DFT results

At the r²SCAN+rVV10 level, Ru_Zn in gahnite (zinc aluminate) (1/4 substitution) shows a total spin magnetic moment of the cell of 4 μ_B and a maximum site-projected spin moment of 2.657 μ_B.

According to PBEsol, TiNb3C2N2 (space group R3m) has an average DOS within approximately ±0.4 eV of the Fermi level of 0.331 states/eV per atom.

At the r²SCANh level, K4ZnBi2 (space group C222_1) shows a calculated maximum bandgap in the neighbourhood of the Fermi energy of 1.185 eV and a calculated HOMO-LUMO gap of 1.185 eV.

According to HSE06, the (001) surface of AuAsTe (space group C2/m) (13.1 Å film) has an ionization potential (IP) of 4.82 eV.

At the PBEsol level, the HfCu2Si2 (100) surface (space group I4/mmm) (slab thickness = 7.4 Å) shows a surface energy γ of 1.97 J/m².

According to OFR2, neutral La_Al in LaPt3Al2 (space group Cmcm) (24-atom supercell, referenced to the pure elements) (remark: doubtful: it includes the strain energy of another functional's geometry) has an energy of formation of 1.41 eV.

According to rev-vdW-DF2, Sn4Ge4Se3STe4 (space group Cm) has a SnGeSTe–SnGeSeTe mixing energy (Pm endmembers as reference) of 2.361 meV per atom.

According to LDA, neutral Zr_Ta in ZrTa2 (space group Fd-3m) (24-atom supercell) has an average DOS within approximately ±0.4 eV of the Fermi level of 1.711 states/eV per atom.

According to r2SCAN, Si_B in potassium metaborate (KBO2) (space group R-3c) (1/12 substitution) has a calculated maximum bandgap in the neighbourhood of the Fermi energy of 3.116 eV and a calculated HOMO-LUMO gap of 1.284 eV.

According to DD-r²SCANH, a neutral O vacancy (next to 2 Bi and 2 Sc) in LaSc2BiO6 (space group Pmm2) (30-atom cell) has a calculated maximum bandgap in the neighbourhood of the Fermi energy of 3.830 eV and a calculated HOMO-LUMO gap of 3.830 eV.

At the HSE03 level, the SrMgPd2 (11-20) surface (space group R-3m) (slab thickness = 6.8 Å) shows a work function φ of 3.40 eV.

According to r2SCAN, the BaLaAl2Ge2 (11-20) surface (space group P-3m1) (slab thickness = 4.3 Å) has an average nearest-neighbor distance of 2.762 angstrom, a slab thickness d between the centres of the outermost atoms of 2.548 angstrom and a shortest interatomic contact of 2.453 angstrom.

At the HSE06 level, Ca_In in D019 Ti3In (1/6 substitution) (remark: doubtful: it includes the strain energy of another functional's geometry) shows a ΔE_sub of 3.55 eV.

According to LMBJ, a neutral Te-on-Zn antisite in CdZnSeTe (space group I212121) (32-atom cell) has a calculated maximum bandgap in the neighbourhood of the Fermi energy of 1.094 eV and a calculated HOMO-LUMO gap of 1.094 eV.

According to r2SCAN, the (100) surface of Pb5SSe4 (space group I4/m) (9.6 Å film) has a CBM depth below vacuum of 3.46 eV.

At the MACE-MPA-0 (machine-learned potential) level, FeCo4PdPt5Cu (space group Pm) shows a heat of formation of -0.10 eV/atom.

At the HISS level, La3YSb4 (space group Cmmm) shows an average DOS within approximately ±0.4 eV of the Fermi level of 0.070 states/eV per atom.

At the HSE06 level, the PdNiCu (110) surface (space group I4mm) (slab thickness = 5.6 Å) (remark: doubtful: the cells may be in different spin or electronic states, so their differences needn't come from the stated change) shows a work function φ of 4.49 eV.

At the PBEsol level, Se_Cl in elpasolite Cs2NaTbCl6 (1/18 substitution) shows a total spin magnetic moment of the cell of 19 μ_B and a maximum site-projected spin moment of 6.019 μ_B.

According to LDA, a two-dimensional crystal of zirconium(IV) selenide (ZrSe2) (space group P-6m2) (3 monolayers) has an average DOS within approximately ±0.2 eV of the Fermi level of 0.375 states/eV per atom.

According to r2SCAN, Ga3Al2As3Sb2 (space group Imm2) has a lattice parameter a of 4.151 angstrom, a b of 4.152 angstrom and a unit-cell edge length c of 29.24 angstrom.

According to HISS, the (110) surface of MgPtAgGa (space group F-43m) (6.7 Å film) has a work function φ of 4.38 eV.

According to r2SCAN, Cu_Ag in Ti8Co3Ag (space group P4/mmm) (1/4 substitution) has an average DOS within approximately ±0.4 eV of the Fermi level of 0.749 states/eV per atom, a spin polarization ratio near the Fermi energy of 3.89 % and a maximum site-projected spin moment of 1.223 μ_B.

According to PBEsol+DMFT, palladium(II) sulfide (PdS) (space group P4_2/mmc) has a largest persistent d-electron local moment in the paramagnet of 0.000 μ_B and a maximum instantaneous local moment of a d shell of 0.842 μ_B.

According to HISS+SOC, the (100) surface of BaBiS2F (space group P4/nmm) (4.2 Å film) has an ionization potential (IP) of 6.75 eV.

At the r2SCAN level, the ordered In0.2Al0.8Sb (100) surface (space group I-4) (slab thickness = 4.9 Å) shows a CBM depth below vacuum of 4.61 eV.

According to PBEsol, the Ni5In (100) surface (space group Cmmm) (slab thickness = 7.3 Å) has an average DOS within approximately ±0.2 eV of the Fermi level of 1.590 states/eV per atom, a spin polarization ratio near the Fermi energy of -60.04 % and a maximum site-projected spin moment of 0.509 μ_B.

According to r2SCAN, the SrPd2ZnAl (100) surface (space group I-4m2) (slab thickness = 4.2 Å) has an average nearest-neighbor distance of 2.590 angstrom, a slab thickness d between the centres of the outermost atoms of 2.138 angstrom and a shortest interatomic contact of 2.414 angstrom.

At the PBEsol level, B_C (next to 3 Hf and 3 Ti) in HfTi3C2Se2 (space group P3m1) (1/8 substitution) shows a calculated HOMO-LUMO gap of 0.000 eV.

According to HSE06, Mg_Sn in pyrite-type stannic oxide (space group Pa-3) (1/16 substitution) (remark: doubtful: it includes the strain energy of another functional's geometry) has a ΔE_sub of 2.96 eV.

According to r2SCAN, CoAlF6 (space group R-3) has a lattice parameter a of 4.925 angstrom and a unit-cell edge length c of 12.88 angstrom.

At the r2SCAN level, CsRbInBiI6 (space group F-43m) shows a hole effective mass (harmonic mean over directions) of 0.045 m_0.